DFT results

clean Mo(110) surface, reaction MoCl5 → MoCl4* + Cl* at a full inhibitor layer of butyltrihydroxysilane (bound by Si(nBu)(OH)3 → SiC4H11O3* + ½ H2; 5.2 per nm²), less one molecule per cell,, A = 1.54 nm² per cell | r2SCAN+rVV10 (remark: not checked against measurements; the reference layer relaxed to a lower form) | reaction energy from the separated reactants to the adsorbed products: -2.04 eV
clean TiN(100), reaction MoO2Cl2 → MoO2Cl* + Cl* at a full inhibitor layer of 1,3-diisopropylimidazol-2-ylidene (bound by IiPr → C9H15N2* + ½ H2; 1.7 per nm²), cell footprint 1.78 nm², gas pressure set to 10 Pa | transition-state theory on rev-vdW-DF2//r2SCAN+rVV10 (remark: not checked against measurements; from a constrained structure, not a true saddle; its electronic state is in doubt; with estimated vibrations) | Arrhenius activation energy for reaction from the adsorbed state (400 °C): 0.77 eV | log10 of the forward rate constant from the adsorbed state (s⁻¹) at 400 °C: 7.5 | log10 of the reverse rate constant in s⁻¹ at 400 °C: 10.3 | log10 of the gross forward rate per site in s⁻¹ at 400 °C, not corrected for the reverse reaction: 4.2
clean Ru(0001) surface, RuO4 adsorbed on a full inhibitor layer of (dimethylamino)dimethyl(octyl)silane (bound by SiMe2(nOct)(NMe2) → SiC12H28N* + ½ H2; 1.9 per nm²), A = 1.57 nm² per cell | transition-state theory on optB88-vdW//r2SCAN+rVV10 (remark: not checked against measurements; the adsorbed precursor is ionized, so this holds only at about one per cell; the inhibitors move aside, over an unknown barrier; with estimated vibrations) | activation energy for molecular desorption from the Arrhenius equation at 250 °C: 1.25 eV | base-10 logarithm of the rate constant for desorption of the intact molecule in s⁻¹ at 150 °C: 0.5 | base-10 logarithm of the rate constant for desorption of the intact molecule in s⁻¹ at 250 °C: 3.4 | base-10 logarithm of the rate constant for desorption of the intact molecule in s⁻¹ at 350 °C: 5.3
β-Si3N4(0001) with 6.0 OH and 6.0 NH per nm², carrying the product of Mo(cht)(CO)3 → Mo(cht)(CO)2* + CO, H2 adsorbed, A = 1.50 nm² per cell | transition-state theory on r2SCAN+rVV10 (remark: not checked against measurements; the precursor's own reaction is doubtful; the slab has a lower form) | log10(ν_des / s⁻¹) for desorption of the intact molecule at 250 °C: 12.7 | base-10 logarithm of the rate constant for desorption of the intact molecule in s⁻¹ at 150 °C: 12.9 | base-10 logarithm of the rate constant for desorption of the intact molecule in s⁻¹ at 250 °C: 12.9 | base-10 logarithm of the rate constant for desorption of the intact molecule in s⁻¹ at 350 °C: 12.8 | base-10 logarithm of the rate constant for desorption of the intact molecule in s⁻¹ at 450 °C: 12.8